First-principles data

Formula  Symmetry  Case  Functional  Remark  Result
Hg6S5Te  #5  -  vdW-DF-cx  -  calculated E_gap 0.00 eV
Ca3Cr2O7  #139  -  r2SCAN+rVV10  not the ground state; doubtful: it includes the strain energy of another functional's geometry  formation energy per atom -2.81 eV/atom
MgMoF6  P63/mmc  -  HSE06 hybrid DFT  -  maximum atom-resolved spin moment 1.723 μ_B
BaBi2S6  #162  -  TASK  -  direction-averaged hole mass m_h (harmonic mean) 2.114 m0
VW2Se6  #162  -  r2SCAN+rVV10  doubtful  density of states within about 0.2 eV of the Fermi energy 0.340 states/eV per atom
Ag2CdSiS3Te  #8  -  HSE06 hybrid DFT  -  lattice constant a 8.252 Å; unit cell dimension b 7.977 Å; lattice constant c 7.163 Å; ρ_calc 4.918 g/cm³; mean NN distance 2.344 Å
Ta2Si  #140  [100] axis strained uniaxially by +0.8%  HISS  -  density of states within about 0.2 eV of the Fermi energy 0.344 states/eV per atom; energy difference ΔE with respect to the unstrained lattice 0.724 meV atom⁻¹; uniaxial stress σ (positive in tension) 2.050 GPa
CdZn4Se4Te  #160  +2% biaxial (0001) strain at constant perpendicular cell length  DFT (PBEsol)  -  energy difference ΔE with respect to the unstrained lattice 7.071 meV atom⁻¹; average of the two in-plane principal stresses (tension taken as positive) 2.394 GPa